DFT results

Compound & System & Functional & Remark & Vacancy-hop activation energy relative to Ru self-diffusion (migration barrier difference minus binding energy) [eV] \\
\hline
Nb on Ru's site in amorphous Ru72B28 & mean over sites & r2SCAN & this method missed its lab check; a learned potential made the glass; some hops differ from the host atom's; only 2 sites gave a value; sites were chosen for an easy hop of the host's atom & -0.63 \\
Ga_Ru in a-Ru$_{80}$P$_{20}$ & mean over sites & PBEsol on r2SCAN geometries & the same calculation in r2SCAN missed its lab check; a learned potential made the glass; some hops end in hardly any well; sites were chosen for an easy hop of the host's atom & -0.88 \\